Simulation summary

rutile SnO₂, vanadium replacing Sn, M_tot = 1 μ_B at q = 0, M_tot = 2 μ_B at q = -1 | r2SCAN (remark: one charge would lose its carrier to a band; such barriers missed their lab check, and real ones can be far lower) | classical thermal barrier for electron capture from the 1D configuration-coordinate model, starting charge state 0 0.55 eV | classical barrier for hole capture at charge state -1 (configuration-coordinate diagram) 0.82 eV
oxygen interstitial (O_i) in the vicinity of the SiO₂–4H-SiC(1-100) interface, interface 2, site 0.0 Å inside 4H-SiC, bonding (1C, 1Si) at +1 and 2Si at -2 | HSE06 (remark: one site in one model; one charge is only metastable; this method missed its lab check) | Franck–Condon level for +1 → 0 above the valence band top of 4H-SiC 0.45 eV | Franck-Condon relaxation energy in charge state 0 after the vertical transition from +1 0.57 eV | mass-weighted structural difference between the equilibrium geometries in charge states +1 and 0 1.1 amu^½ Å
α-cristobalite SiO₂(101) with 4.9 × 10¹⁴ NH₂ cm⁻², etch step (*O)SiF3 + HF(g) → *OH + SiF4(g) (HF breaking the last Si-O back bond; once the site has reacted with 2 HF), simulation box with 1.63 nm² in-plane area | HSE06-D3(BJ)//r2SCAN+rVV10 (remark: r2SCAN+rVV10 missed its lab check on barriers; the surface is metastable, as it has a lower form) | activation barrier relative to the adsorbed reactants 1.29 eV | ΔE‡ measured from the separated reactants 0.58 eV | E(TS) − E(adsorbed products) 0.78 eV
amorphous In-Ga-Zn-O (In:Ga:Zn = 5:1:3), 96 O atoms, defect-free, melt-quenched sample 5 | LAK on r2SCAN geometries (remark: such values missed their lab check; a learned potential made the glass) | ¹⁷O C_Q magnitude averaged over all sites 2.79 MHz | site-averaged magnitude of the ¹⁷O NMR quadrupolar coupling C_Q (29 sites with 3 metal atoms in the first coordination shell) 4.08 MHz | site-averaged magnitude of the ¹⁷O NMR quadrupolar coupling C_Q (66 sites with 4 metal atoms in the first coordination shell) 2.23 MHz
amorphous indium gallium oxide with an atomic In:Ga ratio of 2:1, In atom (bonded to 6 O; 3.83 Å from the defect) at an O vacancy with one H 2.8 Å away (charge -1; as H on metal; the missing O was bonded to 2 In and 2 Ga; the metals nearest to the vacant site are In at 1.8 Å, Ga at 1.9 Å, In at 2.2 Å, Ga at 2.5 Å and Ga at 3.6 Å) | r2SCAN (remark: not checked against measurements; a learned potential made the glass; metals trap two of the electrons, and in HSE06 such forms are almost never as stable as charge +1; includes a lasting rearrangement of the glass; without the cell's charged background, about 0.2 eV higher per unit of positive charge; with the core hole its sign may differ) | In 1s binding energy shift in the initial-state approximation, relative to the In mean in the pristine film -0.25 eV | In 1s BE shift (initial state only, same atom, defective minus pristine) -0.04 eV
3C-SiC, Cu_{Si}, 3C polytype, charge -2, spin 1/2, about C1 symmetry, nucleus: Cu with 4 C at 2.01 to 2.04 Å, part of the defect and with the most spin | HSE06 | Voronoi atomic spin population ρ 0.477 electrons | integrated p spin density inside the atomic PAW sphere 0.025 electrons | integrated d spin density inside the atomic PAW sphere 0.417 electrons
COOH* → CO₂* + H* on Al/Cu-terminated η2-CuAl(001) (axes b < c < a) | harmonic transition-state theory on optB88-vdW//rev-vdW-DF2 (remark: the same calculation in rev-vdW-DF2 missed its lab check on barriers) | log10 k_f(200 °C) in s⁻¹ 3.8 | log10 k_f(300 °C) in s⁻¹ 5.4 | log10 k_f(400 °C) in s⁻¹ 6.4 | 300 °C reverse rate constant per site at unit coverages, log10(k/s⁻¹) -1.2
Zn₂SiO₄ (amorphous), reaction Si-O + H2 → Si-H + H-O of one molecule with one Si-O bond, for a representative 1.6 Å bond between the Si under attack (bound to 4 O) and the leaving-group O (bound to 1 Si and 2 Zn, at 96° and 149° to the bond) | transition-state theory on r2SCAN+rVV10 (remark: not checked against measurements; a learned potential made the glass; other bonds change too; reducing the cations instead may be far more favourable; the attacked bond doesn't fully break; no tunnelling or back reaction) | common logarithm of the preexponential factor A in s⁻¹ (T = 25 °C, zero-point contribution included) 13.0 | common logarithm of the preexponential factor A in s⁻¹ (T = 400 °C, zero-point contribution included) 12.6 | common logarithm of the preexponential factor A in s⁻¹ (T = 900 °C, zero-point contribution included) 12.4